Ba12MgAu6 (Im-3) by r2SCAN meta-GGA => Ba 5d partial density of states at the Fermi level per eV per Ba atom 1.05, Au 5d partial density of states at the Fermi level per eV per Au atom 0.035
CaBePu2N4 (Cmcm) by r2SCAN meta-GGA => Ca 3d partial density of states at the Fermi level per eV per Ca atom 0.021, Pu 6d partial density of states at the Fermi level per eV per Pu atom 0.051, Pu 5f partial density of states at the Fermi level per eV per Pu atom 0.43, N 2p partial density of states at the Fermi level per eV per N atom 0.024
MnP-type FeP (Pnma) by r2SCAN meta-GGA => Fe 3d partial density of states at the Fermi level per eV per Fe atom 0.16, P 3p partial density of states at the Fermi level per eV per P atom 0.025
La3Cu4Ge4 (Immm) by r2SCAN meta-GGA => La 5d partial density of states at the Fermi level per eV per La atom 0.63, La 4f partial density of states at the Fermi level per eV per La atom 0.065, Cu 3d partial density of states at the Fermi level per eV per Cu atom 0.11, Ge 4s partial density of states at the Fermi level per eV per Ge atom 0.019, Ge 4p partial density of states at the Fermi level per eV per Ge atom 0.29
Pd12Bi3Te (P4/mmm) by r2SCAN meta-GGA => Pd 4d partial density of states at the Fermi level per eV per Pd atom 0.60, Bi 6s partial density of states at the Fermi level per eV per Bi atom 0.051, Bi 6p partial density of states at the Fermi level per eV per Bi atom 0.65, Te 5s partial density of states at the Fermi level per eV per Te atom 0.048, Te 5p partial density of states at the Fermi level per eV per Te atom 1.44
NbPtCu (P-6m2) by r2SCAN meta-GGA => Nb 4d partial density of states at the Fermi level per eV per Nb atom 1.12, Pt 5d partial density of states at the Fermi level per eV per Pt atom 0.34, Cu 3d partial density of states at the Fermi level per eV per Cu atom 0.11
ZnIn12Bi3 (P4/mmm) by r2SCAN meta-GGA => Zn 3d partial density of states at the Fermi level per eV per Zn atom 0.004, In 5s partial density of states at the Fermi level per eV per In atom 0.13, In 5p partial density of states at the Fermi level per eV per In atom 0.29, Bi 6s partial density of states at the Fermi level per eV per Bi atom 0.057, Bi 6p partial density of states at the Fermi level per eV per Bi atom 0.44
Sc2HfZr (R3m) by r2SCAN meta-GGA => Sc 3d partial density of states at the Fermi level per eV per Sc atom 0.77, Hf 5d partial density of states at the Fermi level per eV per Hf atom 0.98, Zr 4d partial density of states at the Fermi level per eV per Zr atom 1.34
Ca4PdAgAu2 (R-3m) by r2SCAN meta-GGA => Ca 3d partial density of states at the Fermi level per eV per Ca atom 0.75, Pd 4d partial density of states at the Fermi level per eV per Pd atom 0.11, Ag 4d partial density of states at the Fermi level per eV per Ag atom 0.026, Au 5d partial density of states at the Fermi level per eV per Au atom 0.044
TlCuMnTe2Se (P21/m) by r²SCAN+rVV10 => Tl 6s partial density of states at the Fermi level per eV per Tl atom 0.077, Tl 6p partial density of states at the Fermi level per eV per Tl atom 0.12, Cu 3d partial density of states at the Fermi level per eV per Cu atom 0.21, Mn 3d partial density of states at the Fermi level per eV per Mn atom 0.26, Te 5s partial density of states at the Fermi level per eV per Te atom 0.011, Te 5p partial density of states at the Fermi level per eV per Te atom 0.51
Mg2RuGe (P63/mmc) by r2SCAN meta-GGA => Ru 4d partial density of states at the Fermi level per eV per Ru atom 0.91, Ge 4s partial density of states at the Fermi level per eV per Ge atom 0.046, Ge 4p partial density of states at the Fermi level per eV per Ge atom 0.60
Pd9AlSn2 (P4/mmm) by r2SCAN meta-GGA => Pd 4d partial density of states at the Fermi level per eV per Pd atom 0.61, Al 3p partial density of states at the Fermi level per eV per Al atom 0.16, Sn 5s partial density of states at the Fermi level per eV per Sn atom 0.12, Sn 5p partial density of states at the Fermi level per eV per Sn atom 0.23
hexagonal close-packed Lu by r2SCAN meta-GGA => Lu 5d partial density of states at the Fermi level per eV per Lu atom 0.72, Lu 4f partial density of states at the Fermi level per eV per Lu atom 0.002
V12WSn3 (Pmmm) by r2SCAN meta-GGA => V 3d partial density of states at the Fermi level per eV per V atom 1.21, W 5d partial density of states at the Fermi level per eV per W atom 0.32, Sn 5s partial density of states at the Fermi level per eV per Sn atom 0.016, Sn 5p partial density of states at the Fermi level per eV per Sn atom 0.12
LaScCu2As4 (P4mm) by r2SCAN meta-GGA => La 5d partial density of states at the Fermi level per eV per La atom 0.17, La 4f partial density of states at the Fermi level per eV per La atom 0.062, Sc 3d partial density of states at the Fermi level per eV per Sc atom 0.22, Cu 3d partial density of states at the Fermi level per eV per Cu atom 0.12, As 4s partial density of states at the Fermi level per eV per As atom 0.022, As 4p partial density of states at the Fermi level per eV per As atom 0.26
HfTi4Zn (P4/mmm) by r2SCAN meta-GGA => Hf 5d partial density of states at the Fermi level per eV per Hf atom 1.43, Ti 3d partial density of states at the Fermi level per eV per Ti atom 1.15, Zn 3d partial density of states at the Fermi level per eV per Zn atom 0.018
Y3Fe3Bi (P63/m) by r2SCAN meta-GGA => Y 4d partial density of states at the Fermi level per eV per Y atom 0.63, Fe 3d partial density of states at the Fermi level per eV per Fe atom 0.52, Bi 6s partial density of states at the Fermi level per eV per Bi atom 0.017, Bi 6p partial density of states at the Fermi level per eV per Bi atom 0.21
Y3RuRh2 (P4/mmm) by r2SCAN meta-GGA => Y 4d partial density of states at the Fermi level per eV per Y atom 0.29, Ru 4d partial density of states at the Fermi level per eV per Ru atom 0.29, Rh 4d partial density of states at the Fermi level per eV per Rh atom 0.27
Zr4Pd2In5 (P2/m) by r2SCAN meta-GGA => Zr 4d partial density of states at the Fermi level per eV per Zr atom 0.80, Pd 4d partial density of states at the Fermi level per eV per Pd atom 0.20, In 5s partial density of states at the Fermi level per eV per In atom 0.029, In 5p partial density of states at the Fermi level per eV per In atom 0.21
CaFe2As2 (I4/mmm) by r2SCAN meta-GGA => Ca 3d partial density of states at the Fermi level per eV per Ca atom 0.062, Fe 3d partial density of states at the Fermi level per eV per Fe atom 0.16, As 4s partial density of states at the Fermi level per eV per As atom 0.006, As 4p partial density of states at the Fermi level per eV per As atom 0.044
La3Pt2Ga3 (Cmcm) by r2SCAN meta-GGA => La 5d partial density of states at the Fermi level per eV per La atom 0.71, La 4f partial density of states at the Fermi level per eV per La atom 0.10, Pt 5d partial density of states at the Fermi level per eV per Pt atom 0.23, Ga 4s partial density of states at the Fermi level per eV per Ga atom 0.027, Ga 4p partial density of states at the Fermi level per eV per Ga atom 0.65
LaNiIn (Pnma) by r2SCAN meta-GGA => La 5d partial density of states at the Fermi level per eV per La atom 0.48, La 4f partial density of states at the Fermi level per eV per La atom 0.056, Ni 3d partial density of states at the Fermi level per eV per Ni atom 0.23, In 5s partial density of states at the Fermi level per eV per In atom 0.025, In 5p partial density of states at the Fermi level per eV per In atom 0.24
Ti4SnC2As (P-6m2) by r2SCAN meta-GGA => Ti 3d partial density of states at the Fermi level per eV per Ti atom 0.49, Sn 5s partial density of states at the Fermi level per eV per Sn atom 0.010, Sn 5p partial density of states at the Fermi level per eV per Sn atom 0.078, C 2p partial density of states at the Fermi level per eV per C atom 0.022, As 4s partial density of states at the Fermi level per eV per As atom 0.002, As 4p partial density of states at the Fermi level per eV per As atom 0.19
Ba2PtAu3Ge4 (P-4m2) by r2SCAN meta-GGA => Ba 5d partial density of states at the Fermi level per eV per Ba atom 0.52, Pt 5d partial density of states at the Fermi level per eV per Pt atom 0.44, Au 5d partial density of states at the Fermi level per eV per Au atom 0.14, Ge 4s partial density of states at the Fermi level per eV per Ge atom 0.073, Ge 4p partial density of states at the Fermi level per eV per Ge atom 0.55
TaVGaC (P-6m2) by r2SCAN meta-GGA => Ta 5d partial density of states at the Fermi level per eV per Ta atom 0.37, V 3d partial density of states at the Fermi level per eV per V atom 0.90, Ga 4s partial density of states at the Fermi level per eV per Ga atom 0.006, Ga 4p partial density of states at the Fermi level per eV per Ga atom 0.12, C 2p partial density of states at the Fermi level per eV per C atom 0.049
LiCaGa4 (P-6m2) by r2SCAN meta-GGA => Ca 3d partial density of states at the Fermi level per eV per Ca atom 0.43, Ga 4s partial density of states at the Fermi level per eV per Ga atom 0.019, Ga 4p partial density of states at the Fermi level per eV per Ga atom 0.41
MgCu5Al7 (Imm2) by r2SCAN meta-GGA => Cu 3d partial density of states at the Fermi level per eV per Cu atom 0.075, Al 3p partial density of states at the Fermi level per eV per Al atom 0.25
Y2AuGa7 (P4mm) by r2SCAN meta-GGA => Y 4d partial density of states at the Fermi level per eV per Y atom 0.29, Au 5d partial density of states at the Fermi level per eV per Au atom 0.052, Ga 4s partial density of states at the Fermi level per eV per Ga atom 0.056, Ga 4p partial density of states at the Fermi level per eV per Ga atom 0.12
Ti4Pt2Ga5 (P2/m) by r2SCAN meta-GGA => Ti 3d partial density of states at the Fermi level per eV per Ti atom 0.58, Pt 5d partial density of states at the Fermi level per eV per Pt atom 0.14, Ga 4s partial density of states at the Fermi level per eV per Ga atom 0.025, Ga 4p partial density of states at the Fermi level per eV per Ga atom 0.14
Hf3Zr2Sb2 (C2/m) by r2SCAN meta-GGA => Hf 5d partial density of states at the Fermi level per eV per Hf atom 0.94, Zr 4d partial density of states at the Fermi level per eV per Zr atom 0.92, Sb 5s partial density of states at the Fermi level per eV per Sb atom 0.010, Sb 5p partial density of states at the Fermi level per eV per Sb atom 0.089
TiPdZn2 (F-43m) by r2SCAN meta-GGA => Ti 3d partial density of states at the Fermi level per eV per Ti atom 1.35, Pd 4d partial density of states at the Fermi level per eV per Pd atom 0.14, Zn 3d partial density of states at the Fermi level per eV per Zn atom 0.014
Gd5YN6 (C2/m) by r2SCAN meta-GGA => Gd 5d partial density of states at the Fermi level per eV per Gd atom 0.014, Gd 4f partial density of states at the Fermi level per eV per Gd atom 0.003, Y 4d partial density of states at the Fermi level per eV per Y atom 0.011, N 2p partial density of states at the Fermi level per eV per N atom 0.028